Ba9Bi2Te6 [P21/c] / r2SCAN+rVV10 / D_calc: 5.26 g/cm^3 / decomposition energy ΔEd (compound minus competing phases): 46 meV/atom / crystal binding energy relative to isolated atoms: 4.17 eV/atom
BaSr5O6 [C2/m] / r2SCAN / D_calc: 5.20 g/cm^3 / decomposition energy ΔEd (compound minus competing phases): 16 meV/atom / crystal binding energy relative to isolated atoms: 5.26 eV/atom
ordered Hf2.5Zr0.5S4 [Pm] / r2SCAN / D_calc: 7.75 g/cm^3 / decomposition energy ΔEd (compound minus competing phases): 51 meV/atom / crystal binding energy relative to isolated atoms: 6.08 eV/atom / DOS at the Fermi level: 0.17 per eV per atom
MgAlVO4 [Imma] / r2SCAN / D_calc: 3.92 g/cm^3 / decomposition energy ΔEd (compound minus competing phases): 22 meV/atom / crystal binding energy relative to isolated atoms: 6.04 eV/atom
alpha-Y2TiO5 / r2SCAN / D_calc: 4.74 g/cm^3 / decomposition energy ΔEd (compound minus competing phases): -20 meV/atom / crystal binding energy relative to isolated atoms: 7.13 eV/atom
BeCo2O4 [Pnma] / r2SCAN+U / D_calc: 5.58 g/cm^3 / decomposition energy ΔEd (compound minus competing phases): 8 meV/atom
Ta3NbO4(AsO4)4 [P21] / r2SCAN / D_calc: 4.94 g/cm^3 / decomposition energy ΔEd (compound minus competing phases): 1 meV/atom / crystal binding energy relative to isolated atoms: 5.72 eV/atom
SrCaCuScO3S [P4/nmm] / r2SCAN / D_calc: 4.41 g/cm^3 / decomposition energy ΔEd (compound minus competing phases): 77 meV/atom / crystal binding energy relative to isolated atoms: 5.61 eV/atom
CeSi2 [I41/amd], non-spin-polarized / r2SCAN / D_calc: 5.50 g/cm^3 / crystal binding energy relative to isolated atoms: 5.09 eV/atom / DOS at the Fermi level: 1.465 per eV per atom; vs measured: CeSi2 (tetragonal, I41/amd): density = 5.31 g/cm³ (298 K)
BaTh4(AsO4)6 [C2] / r2SCAN / D_calc: 6.01 g/cm^3 / decomposition energy ΔEd (compound minus competing phases): -20 meV/atom / crystal binding energy relative to isolated atoms: 5.68 eV/atom
Mn8VSi15O40 [P-1] / r2SCAN+U / D_calc: 4.09 g/cm^3 / decomposition energy ΔEd (compound minus competing phases): 69 meV/atom
rock-salt YN / r2SCAN / D_calc: 5.82 g/cm^3 / decomposition energy ΔEd (compound minus competing phases): -335 meV/atom / crystal binding energy relative to isolated atoms: 6.42 eV/atom; vs measured: density = 5.89 g/cm³ (X-ray density), cohesive energy = 1197 kJ/mol (heats of formation)